First-principles data

CdMn₂SnO₆ (R3) (same cell size and shape as CoMn₂SnO₆) was studied in DFT (PBE), where its avg. NN distance rNN equals 1.980 Å and its ⟨d⟩ from the Cd site to its 6 NNs equals 2.312 Å.

NiZnSn₂ (P-3m1) ((11-20) in-plane biaxial strain of -1.5%, no out-of-plane cell relaxation) was studied in DFT (PBEsol), where its avg. NN distance rNN equals 2.524 Å, its shortest Zn–X distance (X in the first shell) equals 2.452 Å and its d_max from Zn to its first coordination shell equals 2.776 Å.

Mg₂Cd₃Zn₃O₈ (P3m1) (+2.4% uniaxial deformation along [0001], cell otherwise fixed) was studied in DFT (PBEsol), where its avg. NN distance rNN equals 2.022 Å, its shortest Zn–X distance (X in the first shell) equals 1.964 Å and its d_max from Zn to its first coordination shell equals 2.035 Å.

Within PBE+D3(BJ), ordered TiS₀.₅Se₁.₅ (P3m1) (same cell size and shape as Mo₂SSe₃) is found to have an avg. NN distance rNN of 2.476 Å and a ⟨d⟩ from the Ti site to its 6 NNs of 2.491 Å.

KF (Fm-3m) (on the lattice of TlF) was studied in DFT (PBEsol), where its avg. NN distance rNN equals 2.759 Å and its ⟨d⟩ from the K site to its 6 NNs equals 2.759 Å.

CuWO₄ (P-1) ((010) in-plane biaxial strain of +3%, no out-of-plane cell relaxation) was studied in DFT (PBE), where its avg. NN distance rNN equals 1.885 Å, its shortest Cu–X distance (X in the first shell) equals 1.959 Å and its d_max from Cu to its first coordination shell equals 2.072 Å.

Within DFT (PBEsol), ordered W₀.₂₅Mo₀.₇₅N (Fmm2) (+1.6% uniaxial deformation along [010], cell otherwise fixed) is found to have an avg. NN distance rNN of 2.162 Å, a shortest Mo–X distance (X in the first shell) of 2.161 Å and a d_max from Mo to its first coordination shell of 2.212 Å.

Within DFT (PBE), Mg3CdZn2Se6 (P3m1) (+3.38% shear strain between [1-100] and [0001]) is found to have an avg. NN distance rNN of 2.545 Å, a shortest Se–X distance (X in the first shell) of 2.483 Å and a d_max from Se to its first coordination shell of 2.671 Å.